crystal  case  functional  remark  result
Ga on Si's site near the interface of SiO2 on the polar faces of GaN  1.3 Å into the amorphous SiO2 from interface 2, the N face, (000-1), of GaN against SiO2, at a site bonded to 1 N + 3 O  r2SCAN meta-GGA  one site in one model; involves a charge at which the stack's own anions bond to each other; the same calculation in HSE06 missed its lab check  transition level above valence band of GaN (+1/-1) 0.52 eV
a-InGaZnO (In:Ga:Zn = 2:1:1)  In atom (neighbours O at 2.14, 2.15, 2.26 and 2.32 Å; H at 1.73 Å; nearest metal Zn at 3.08 Å; 1.73 Å from the defect) at an O vacancy with one H 2.9 Å away (charge -1; as H on metal; the missing O was bonded to 2 In, 1 Ga and 1 Zn; the metals nearest to the vacant site are Ga at 1.6 Å, In at 1.9 Å, Zn at 2.3 Å, In at 2.3 Å and Zn at 3.0 Å)  HSE06 ΔSCF on r²SCAN geometries  not checked against measurements; a learned potential made the glass; it may ionize in a larger cell; metals trap two of the electrons, and in HSE06 such forms are almost never as stable as charge +1; without the cell's charged background, about 0.2 eV higher per unit of positive charge  core-level In 3d binding-energy shift (relative to its element's mean in the defect-free film) -0.22 eV